Simulation summary

Calculations on the gas-phase ion-pair formation e⁻ + GeCl4(NHMe2) → GeCl3(NHMe2)⁺ + Cl⁻ + e⁻ with r2SCAN-D4//ωB97X-D3(BJ) (remark: not checked against measurements) yield a thermochemical threshold energy at 0 K of 5.85 eV. Calculations on SiH(NMe2)3 adsorbed on hydroxylated anatase TiO2(001), with 4.7 terminal OH per nm² (coverage 0.78 per nm², intact) with HSE06-D3//r2SCAN+rVV10 (remark: not checked against measurements; the real surface's reconstruction is left out; at best metastable, as a reacted form is lower in r2SCAN+rVV10) yield an adsorption energy (negative if bound) of -1.10 eV. With r2SCAN+rVV10, we obtain for a vacuum-separated Hf0.5Zr0.5O2 (001) slab containing 6 cation planes and constructed from the non-centrosymmetric orthorhombic structure (space group Pca2_1) (spontaneous polarization along c, Hf and Zr on alternating atomic planes, 1 F⁻ per 26 Å² added at the positive surface with an equal number of O exchanged for F at the negative one) (remark: not checked against measurements) a mean bond length in cation layer 1 (counted from the polarization's positive face) of 2.058 Å, a mean bond length in cation layer 2 (counted from the polarization's positive face) of 2.146 Å, a mean bond length in cation layer 3 (counted from the polarization's positive face) of 2.141 Å, a mean bond length in cation layer 4 (counted from the polarization's positive face) of 2.141 Å, a mean bond length in cation layer 5 (counted from the polarization's positive face) of 2.141 Å and a mean bond length in cation layer 6 (counted from the polarization's positive face) of 2.095 Å. With transition-state theory on rev-vdW-DF2//r2SCAN+rVV10, we obtain for tetrakis(dimethylamido)hafnium adsorbed on a full inhibitor layer of aniline (bound by aniline + OH* → C6H6N* + H2O; 4.2 per nm²), less one molecule per cell, on Cu2O(100) with bridging OH at an areal density of 5.6/nm², standing in for copper's native oxide (surface cell area 1.43 nm², p = 10 Pa) (remark: not checked against measurements; with estimated vibrations) a log10 of the equilibrium fractional coverage by the intact molecule, ignoring reactions (250 °C) of -8.6. With B2GP-PLYP-D3(BJ)//ωB97X-D3(BJ), we obtain for gaseous ScH2 (name: scandium dihydride) (remark: not checked against measurements; a ground state's spin is unsure) an adiabatic ionization energy of 6.74 eV. With DFT-r2SCAN, we obtain for an O atom (bonded to 2 In and 2 Ga; to 1 In and 2 Ga without the defect; 3.20 Å from the defect) at an O vacancy (charge +2; the missing O was bonded to 1 In, 1 Ga and 1 Zn; nearest metals Ga at 2.2 Å, In at 2.3 Å, Zn at 2.3 Å, Zn at 2.7 Å and Zn at 3.2 Å) in amorphous InGaZnO4 quenched at 3 K/ps (remark: such values missed their lab check; a learned potential made the glass; the sign means little, as η is near 1) a quadrupole coupling C_Q of ¹⁷O of 2.72 MHz and a field-gradient asymmetry η of 0.94. With r2SCAN ΔSCF, we obtain for an O atom (bonded to 1 Al at 1.82 Å, 1 W at 2.13 Å and 1 Zr at 2.18 Å; bonded to the added Al; 2.0 Å into the orthorhombic Hf0.5Zr0.5O2 from the electrode's outer plane that the polarization points towards) at Al on Zr's site (3.1 Å into the orthorhombic Hf0.5Zr0.5O2 from the electrode's outer plane that the polarization points towards) in a stack of W(001)/orthorhombic Hf0.5Zr0.5O2/W(001) stack with 6.0 extra O atoms per nm² (remark: atoms' shifts narrowly missed their lab check; one small model of the interface; the stack has a lower, rebuilt form; the shift's zero is unsure by a few tenths of an eV) a core-level O 1s binding-energy shift (relative to the mean line 3 to 5.5 Å from the metal in the orthorhombic Hf0.5Zr0.5O2 without the defect) of -0.64 eV. Calculations on an O atom (bonded to 3 In and 1 Zn; 3.77 Å from the defect) at interstitial H (charge -1; as H on metal; nearest metals Ga at 1.8 Å, In at 1.8 Å, Zn at 2.9 Å, In at 3.0 Å and In at 3.3 Å) in amorphous In-Ga-Zn-O (In:Ga:Zn = 3:1:2) with LAK on r2SCAN geometries (remark: such values missed their lab check; a learned potential made the glass; usually not the lowest form at this charge) yield a quadrupole coupling C_Q of ¹⁷O of -1.18 MHz. Calculations on interstitial Fe in monoclinic HfO2 (net charge +2, total spin 2, approximate point group Ci) with r2SCAN on HSE06 geometries yield a net spin on all the Fe atoms of 3.54 electrons, a net spin on all the Hf atoms of -0.04 electrons and a net spin on all the O atoms of 0.50 electrons. Calculations on Ru in place of Al at the RuAl(110) / TiN(111) (N-terminated) coincidence interface (substituting on the most compressed Al site, one antisite atom per 1.64 nm², matched at 13:21 surface cells, rotated by 11.3°, TiN strained by 1.7% and -1.2%) with DFT-r2SCAN (remark: not checked against measurements; an idealized interface, with no sites tried inside the TiN) yield a segregation energy from a substitutional site in bulk RuAl (negative if bound) of 0.33 eV. Calculations on missing O atom near the interface of amorphous SiO2 with amorphous InGaZnO4 (mixed Ga/In/Zn coordination (1/1/2), 3.3 Å inside a-InGaZnO4 from interface 1, E_F at the top of the a-InGaZnO4 valence band, μ set by molecular O2) with DFT-r2SCAN (remark: one site in one model; includes a wider rearrangement of the stack; not converged with the cell's size; a lower structure may be missing; not checked against measurements) yield a formation energy (charge +2) of -0.31 eV. Calculations on HfCl4 adsorbed on a full inhibitor layer of acetic acid (bound by AcOH → C2H3O2* + ½ H2; 7.4 per nm²) on bare W(110) (1.48 nm² cell, gas at 10 Pa) with transition-state theory on rev-vdW-DF2//r2SCAN+rVV10 (remark: not checked against measurements; with estimated vibrations) yield a log10 of the equilibrium fractional coverage by the intact molecule, ignoring reactions (250 °C) of -7.1.